First-principles data

α-Al2O3 (R-3c), Ca on Al's site next to Si on Al's site, charge +2, spin 1, about C1 symmetry, nucleus: O with 4 Al at 1.87 to 2.20 Å and 1 O at 2.15 Å, with the most spin by HSE => ¹⁷O Fermi contact term -27.9 MHz, anisotropic ¹⁷O hyperfine coupling constant b (A∥ = a + 2b) -44.1 MHz, eQV_zz/h at the ¹⁷O nucleus -9.32 MHz, nuclear quadrupole coupling asymmetry η 0.36, net spin within the atom's Voronoi cell 0.539 electrons, local s-channel spin population (PAW-sphere projection) 0.011 electrons